Task: estimate the r2SCAN result for AcTeF in P6_3/mmc.
Answer: shear modulus 38 GPa and Young's modulus 97 GPa

Task: estimate the r2SCAN result for Li2Cu2SiTe3Se in Pnma.
Answer: shear modulus 21 GPa and Young's modulus 54 GPa

Task: estimate the RPA, on RPBE's structures result for the (100) face of rocksalt barium monoxide in Fm-3m (sites: 1).
Answer: adsorption energy of CO in the RPA -0.38 eV

Task: estimate the r2SCAN result for Cu13Ta3Nb9O36 in P1 (species: O2).
Answer: energy to give off O2 3.08 eV per molecule and mass that the first step gives off as O2 3.5 %

Q: What does a fit to the RPA's screening (on r2SCAN's bands) give for chalcopyrite BeSnAs2 in I-42d?
A: The inverse range of the screening is 1.21 Å⁻¹.

Task: estimate the r2SCAN result for LiAlP4 in P4_1.
Answer: net magnetic moment 0.00 μB per atom

Task: estimate the r2SCAN result for Y4Ga2SiSb in Cmcm.
Answer: volume 24.9 Å³ per atom

Task: estimate the r2SCAN+rVV10 result for Na2Ba4C12H7 in P-3m1.
Answer: formation energy -0.30 eV per atom

Task: estimate the DD-r2SCANH with spin-orbit coupling result for CsWO3F in P-1.
Answer: calculated band gap 7.59 eV

Task: estimate the r2SCAN result for Al2Ge9 in Pmma.
Answer: volume 21.9 Å³ per atom

Task: estimate the r2SCAN result for Cr12As24H in Pm (spin-unpolarized).
Answer: formation energy 0.01 eV per atom

Task: estimate the r2SCAN+rVV10 result for Tl4Y7UCl28 in P1 (remark: the magnetic order is undecided).
Answer: largest atomic moment 2.67 μB, magnetisation 0.03 T and lead of parallel spins over the best other order 0.0 meV per magnetic atom

Task: estimate the r2SCAN+rVV10 result for BaHgTe2 in P2_1/c.
Answer: formation energy -1.09 eV per atom

Task: estimate the r2SCAN result for Ba3Ca4H12BrCl in P-6.
Answer: bulk modulus 40 GPa

Task: estimate the r2SCAN result for Th5N4H8 in P-1.
Answer: shear modulus 58 GPa and Young's modulus 149 GPa

Task: estimate the r2SCAN+rVV10 result for MgCdTe2 in Pna2_1.
Answer: hole mass in the heaviest direction 1.40 mₑ, holes' distance to the next band at their edge 0.00 eV, holes' least distance to the next band, among the states near their edge 0.00 eV and distance from the holes' edge to the other spin's 0.00 eV

Q: What does r2SCAN give for VCoNi2 in Cmcm?
A: The bulk modulus is 224 GPa.

Q: What does HSE06 give for Na4CuAgAs2 in C2/m?
A: The calculated band gap is 1.32 eV.

Q: What does r2SCAN+rVV10 give for In23SnGeBi23 in Pm?
A: The calculated band gap is 0.00 eV.

Q: What does r2SCAN+rVV10 give for Ba6Al2O9 in I4/m?
A: The volume is 17.4 Å³ per atom.

Q: What does r2SCAN give for Co2SeS3 in P2_12_12_1?
A: The volume is 15.0 Å³ per atom.

Q: What does r2SCAN give for the (101) face of HfTaN3 in Pnma?
A: The ionization potential is 6.05 eV.

Task: estimate the r2SCAN+rVV10 result for Rb2ZnSiTe2Se2 in P-42_1m.
Answer: formation energy -0.88 eV per atom

Q: What does r2SCAN+rVV10 give for CsCuS in Pnma?
A: The calculated least direct gap is 1.01 eV.